{"formula": "CuGd3O6", "sg": "P-1", "xc": "r²SCAN", "percent change of axes for 1 percent of volume (a)": 0.11, "percent change of axes for 1 percent of volume (b)": 0.24, "percent change of axes for 1 percent of volume (c)": 0.58}